BaAu in Pm-3m by PET-MAD-S 1.6 (machine-learned potential) (remark: without LO-TO splitting) -> top optical phonon 79 cm⁻¹